Crystal  Symmetry  Functional  E_inv (r2SCAN, negative for inverted bands) [eV]
HgBi2P2  #12  r2SCAN with spin-orbit coupling  -0.21
Na2AuBi  #63  r2SCAN with spin-orbit coupling  0.33